## diamond cubic Si (space group Fd-3m), Cu on Si's site, charge -2, spin 1/2, about Cs symmetry, nucleus: Si with 4 Si at 2.36 Å, 7.54 Å from the atom with the most spin, mean of 2 alike
DD-PBE0 on HSE06 geometries results
net spin within the atom's Voronoi cell: 0.020 electrons